Q: What does BEEF-vdW give for KLaS2 (P63/mmc) (remark: without LO-TO splitting)?
A: The highest zone-center phonon frequency is 265 cm-1.

Q: What does PET-MAD-S 1.6 (machine-learned potential) give for AgCsH2I4 (I422) (remark: without LO-TO splitting)?
A: The highest zone-center phonon frequency is 778 cm-1.

Q: What does DFT-PBEsol give for cadmium germanium phosphide (CdGeP2) (I-42d) (lattice fixed to that of CdGeAs2) (remark: without LO-TO splitting)?
A: The highest zone-center phonon frequency is 314 cm-1.

Task: estimate the DFT-r2SCAN result for Hf2GaO (hafnium gallium oxide) (P6_3/mmc) (remark: without LO-TO splitting).
Answer: highest zone-center phonon frequency 450 cm-1